compound & space group & method & hyperbolic window width ΔE [eV] & C*ab & CIELAB lightness & color coordinate a* & b* component in CIE L*a*b* color space & minimum plasma energy over polarizations [eV] \\
\hline
2H-NbTe2 & - & r²SCAN+rVV10 & 0.02 & 7 & 69 & -4 & 6 & 0.39 \\
SrGaSi & P-6m2 & r²SCAN+rVV10 & 0.16 & 11 & 67 & -6 & -10 & 3.05 \\
tetragonal BaIn4Sn4 & I4/mmm & r²SCAN+rVV10 & 0.00 & 2 & 88 & -1 & -1 & 2.56 \\
monoclinic TiNbS6 & Pm & r²SCAN & 0.76 & 8 & 59 & 0.00 & -8 & 0.59 \\
orthorhombic CaRhIn4 & Pmma & r²SCAN & 0.00 & 3 & 84 & -1 & 3 & 3.10 \\
tetragonal ThAsPo3 & P4/nmm & r²SCAN+rVV10 & 0.99 & 2 & 78 & 1 & 1 & 0.73 \\
ThRu3C & Pm-3m & r²SCAN & 0.00 & 3 & 72 & 2 & -1 & 4.79 \\
tetragonal CaAu6Ge2 & P4/mmm & r²SCAN & 0.00 & 3 & 82 & 2 & 2 & 5.23 \\
hexagonal Bi2Ti2S5 & P-6m2 & r²SCAN+D4 & 0.40 & 4 & 77 & -4 & 2 & 0.85 \\
CaAu6P2 & I4/mmm & r²SCAN+rVV10 & 0.00 & 1 & 77 & 1 & 0.00 & 4.33 \\
tetragonal Na5Li2Hg & P4/nmm & r²SCAN & 0.00 & 2 & 95 & 0.00 & 2 & 5.24 \\
BaAg2Ge2 & I4/mmm & r²SCAN & 0.00 & 1 & 71 & -1 & 0.00 & 4.63 \\